Calculated properties

compound	system	functional	remark	result
low-density a-InGaZnO4 (ρ = 5.53 g/cm³)	O atom (neighbours Ga at 1.83 Å (which has 5 O), Zn at 1.90 Å (4 O), Zn at 1.91 Å (4 O)), defect-free quenched configuration #7, spectral broadening 1 eV, measured ZnO peak used as the energy calibration standard	r²SCAN with half a core hole	not checked against measurements; a learned potential made the glass	O K-edge XAS peak cross-section (1st of 3 peaks) 1.09 Mb; O K-edge absorption cross section at the 2nd of 3 peaks 0.99 Mb; σ_peak (O K-edge XAS, peak 3 of 3) 0.77 Mb
amorphous oxide of In and Ga in the atomic ratio 1:2	O atom (neighbours Ga at 1.88 Å (which has 4 O), Ga at 1.88 Å (5 O), In at 2.20 Å (5 O); 2.26 Å from the defect) at an O vacancy (charge +2; the missing O was bonded to 2 In and 2 Ga; nearest metals In at 2.0 Å, Ga at 2.3 Å, Ga at 2.4 Å, In at 2.5 Å and In at 3.5 Å), broadened by 1 eV, energy scale aligned to the experimental peak of ZnO	r²SCAN with half a core hole	not checked against measurements; a learned potential made the glass	O K-edge XAS peak cross-section (1st of 3 peaks) 1.23 Mb; O K-edge absorption cross section at the 2nd of 3 peaks 0.95 Mb; σ_peak (O K-edge XAS, peak 3 of 3) 0.61 Mb
a-In–Ga–Zn–O with cation ratio In:Ga:Zn = 1:4:1	O atom (neighbours Ga at 1.99 Å (which has 5 O), Ga at 2.00 Å (5 O), In at 2.11 Å (5 O)), defect-free quenched configuration #8, spectral broadening 1 eV, measured ZnO peak used as the energy calibration standard	r²SCAN with half a core hole	not checked against measurements; a learned potential made the glass	O K-edge XAS peak cross-section (1st of 3 peaks) 1.06 Mb; O K-edge absorption cross section at the 2nd of 3 peaks 1.02 Mb; σ_peak (O K-edge XAS, peak 3 of 3) 0.65 Mb
amorphous In-Ga-Zn oxide (In:Ga:Zn = 2:1:2)	O atom (neighbours Zn at 1.92 Å (which has 4 O), Zn at 2.00 Å (4 O), In at 2.05 Å (6 O)), defect-free, quenched sample 7, 1 eV broadening, energy scale calibrated to ZnO's measured peak	r²SCAN with half a core hole	not checked against measurements; a learned potential made the glass	O K-edge XAS peak cross-section (1st of 4 peaks) 0.77 Mb; O K-edge absorption cross section at the 2nd of 4 peaks 0.81 Mb; σ_peak (O K-edge XAS, peak 3 of 4) 0.85 Mb; maximum cross-section of the 4th of 4 peaks in the O K-edge absorption spectrum 0.60 Mb
amorphous oxide of Ga and Zn in the atomic ratio 1:5	O atom (of a hydroxyl; neighbours Zn at 1.92 Å (which has 4 O), Zn at 2.08 Å (5 O), Zn at 2.09 Å (4 O); H at 1.003 Å; 1.0 Å from the defect) at interstitial H (charge +1; as a hydroxyl; nearest metals Zn at 2.5 Å, Zn at 2.6 Å, Zn at 2.6 Å, Zn at 2.7 Å and Zn at 2.7 Å), broadened by 1 eV, energy scale aligned to the experimental peak of ZnO	r²SCAN with half a core hole	not checked against measurements; a learned potential made the glass; includes a lasting rearrangement of the glass	O K-edge XAS peak cross-section (1st of 3 peaks) 0.72 Mb; O K-edge absorption cross section at the 2nd of 3 peaks 1.43 Mb; σ_peak (O K-edge XAS, peak 3 of 3) 0.66 Mb
amorphous In-Ga-Zn oxide (In:Ga:Zn = 2:3:1)	O atom (neighbours Ga at 1.90 Å (which has 5 O), In at 2.16 Å (5 O), In at 2.17 Å (6 O); 3.92 Å from the defect) at an O vacancy (charge 0; the missing O was bonded to 1 In and 2 Ga; nearest metals Ga at 1.4 Å, Ga at 1.7 Å, In at 2.3 Å, Ga at 3.5 Å and Zn at 3.6 Å), 1 eV broadening, energy scale calibrated to ZnO's measured peak	LAK with a full core hole on r²SCAN geometries	not checked against measurements; a learned potential made the glass	O K-edge XAS peak cross-section (1st of 3 peaks) 1.13 Mb; O K-edge absorption cross section at the 2nd of 3 peaks 0.73 Mb; σ_peak (O K-edge XAS, peak 3 of 3) 0.50 Mb
amorphous oxide of In and Ga in the atomic ratio 2:1	O atom (neighbours In at 2.04 Å (which has 5 O), In at 2.15 Å (6 O), In at 2.31 Å (6 O)), defect-free quenched configuration #3, spectral broadening 1 eV, measured ZnO peak used as the energy calibration standard	r²SCAN with a full core hole	not checked against measurements; a learned potential made the glass	O K-edge XAS peak cross-section (1st of 3 peaks) 1.07 Mb; O K-edge absorption cross section at the 2nd of 3 peaks 0.69 Mb; σ_peak (O K-edge XAS, peak 3 of 3) 0.63 Mb
a-In–Ga–Zn–O with cation ratio In:Ga:Zn = 3:2:1	mean spectrum of 64 random O atoms, no defects present, broadening width 1 eV, energy scale anchored to the peak measured in ZnO	r²SCAN with a full core hole	not checked against measurements; a learned potential made the glass	maximum cross section σ_max of the sole O K-edge absorption peak 0.90 Mb
amorphous oxide of In and Ga in the atomic ratio 1:5	O atom (neighbours Ga at 1.86 Å (which has 5 O), Ga at 1.89 Å (3 O), In at 2.11 Å (5 O); 2.44 Å from the defect) at an O vacancy (charge 0; the missing O was bonded to 3 Ga; nearest metals Ga at 1.4 Å, Ga at 1.6 Å, Ga at 2.8 Å, Ga at 3.2 Å and Ga at 3.4 Å), broadened by 1 eV, energy scale aligned to the experimental peak of ZnO	r²SCAN with half a core hole	not checked against measurements; a learned potential made the glass	O K-edge XAS peak cross-section (1st of 4 peaks) 1.05 Mb; O K-edge absorption cross section at the 2nd of 4 peaks 0.95 Mb; σ_peak (O K-edge XAS, peak 3 of 4) 0.86 Mb; maximum cross-section of the 4th of 4 peaks in the O K-edge absorption spectrum 0.50 Mb
amorphous In-Ga-Zn oxide (In:Ga:Zn = 2:2:1)	O atom (of a hydroxyl; neighbours Zn at 2.08 Å (which has 4 O), Zn at 2.08 Å (5 O), In at 2.18 Å (5 O); H at 0.988 Å; 0.99 Å from the defect) at interstitial H (charge +1; as a hydroxyl; nearest metals Zn at 2.5 Å, Zn at 2.6 Å, Ga at 2.7 Å, In at 2.7 Å and In at 2.9 Å), 1 eV broadening, energy scale calibrated to ZnO's measured peak	LAK with a full core hole on r²SCAN geometries	not checked against measurements; a learned potential made the glass	O K-edge XAS peak cross-section (1st of 3 peaks) 1.24 Mb; O K-edge absorption cross section at the 2nd of 3 peaks 1.23 Mb; σ_peak (O K-edge XAS, peak 3 of 3) 0.76 Mb
amorphous In-Ga-Zn oxide (In:Ga:Zn = 2:1:3)	O atom (of a hydroxyl; neighbours Ga at 1.90 Å (which has 4 O), In at 2.61 Å (6 O); H at 0.984 Å; 0.98 Å from the defect) at interstitial H (charge +1; as a hydroxyl; nearest metals Ga at 2.4 Å, In at 2.6 Å, In at 2.7 Å, In at 2.8 Å and In at 3.1 Å), 1 eV broadening, energy scale calibrated to ZnO's measured peak	LAK with a full core hole on r²SCAN geometries	not checked against measurements; a learned potential made the glass	O K-edge XAS peak cross-section (1st of 3 peaks) 1.04 Mb; O K-edge absorption cross section at the 2nd of 3 peaks 1.20 Mb; σ_peak (O K-edge XAS, peak 3 of 3) 0.36 Mb
amorphous oxide of Ga and Zn in the atomic ratio 5:1	O atom (neighbours Ga at 1.81 Å (which has 4 O), Ga at 1.91 Å (3 O), Zn at 1.94 Å (4 O); 3.16 Å from the defect) at an O vacancy (charge 0; the missing O was bonded to 3 Ga; nearest metals Ga at 1.6 Å, Ga at 1.6 Å, Ga at 2.9 Å, Zn at 3.7 Å and Ga at 3.7 Å), broadened by 1 eV, energy scale aligned to the experimental peak of ZnO	r²SCAN with half a core hole	not checked against measurements; a learned potential made the glass	O K-edge XAS peak cross-section (1st of 2 peaks) 0.87 Mb; O K-edge absorption cross section at the 2nd of 2 peaks 1.41 Mb
amorphous form of Ga2O3	O atom (neighbours Ga at 1.78 Å (which has 4 O), Ga at 1.97 Å (6 O), Ga at 2.00 Å (6 O)), defect-free quenched configuration #8, spectral broadening 1 eV, measured ZnO peak used as the energy calibration standard	LAK with a full core hole on r²SCAN geometries	not checked against measurements; a learned potential made the glass	O K-edge XAS peak cross-section (1st of 3 peaks) 1.19 Mb; O K-edge absorption cross section at the 2nd of 3 peaks 0.78 Mb; σ_peak (O K-edge XAS, peak 3 of 3) 0.42 Mb
a-In–Ga–Zn–O with cation ratio In:Ga:Zn = 4:1:1	O atom (neighbours Ga at 1.86 Å (which has 5 O), Ga at 1.89 Å (5 O), In at 2.23 Å (6 O), In at 2.29 Å (6 O)), defect-free quenched configuration #1, spectral broadening 1 eV, measured ZnO peak used as the energy calibration standard	LAK with a full core hole on r²SCAN geometries	not checked against measurements; a learned potential made the glass	O K-edge XAS peak cross-section (1st of 2 peaks) 1.03 Mb; O K-edge absorption cross section at the 2nd of 2 peaks 1.00 Mb
a-In–Ga–Zn–O with cation ratio In:Ga:Zn = 5:1:6	O atom (of a hydroxyl; neighbours In at 2.18 Å (which has 5 O), In at 2.22 Å (6 O), In at 2.55 Å (6 O); H at 0.971 Å; 0.97 Å from the defect) at interstitial H (charge +1; as a hydroxyl; nearest metals In at 2.6 Å, In at 2.7 Å, In at 2.7 Å, Zn at 2.9 Å and Ga at 2.9 Å), broadened by 1 eV, energy scale aligned to the experimental peak of ZnO	r²SCAN with a full core hole	not checked against measurements; a learned potential made the glass; includes a lasting rearrangement of the glass	O K-edge XAS peak cross-section (1st of 3 peaks) 1.42 Mb; O K-edge absorption cross section at the 2nd of 3 peaks 0.77 Mb; σ_peak (O K-edge XAS, peak 3 of 3) 0.75 Mb
a-In–Ga–Zn–O with cation ratio In:Ga:Zn = 3:1:2	O atom (neighbours Zn at 1.91 Å (which has 4 O), Zn at 1.92 Å (4 O), In at 2.07 Å (5 O)), defect-free quenched configuration #5, spectral broadening 1 eV, measured ZnO peak used as the energy calibration standard	r²SCAN with a full core hole	not checked against measurements; a learned potential made the glass	maximum cross section σ_max of the sole O K-edge absorption peak 1.10 Mb